First-principles data

When a 2D slab of MoSTe is calculated with GGA-PBE, the lowest zone-centre optic mode frequency (negative when imaginary) is 157.3 cm^-1.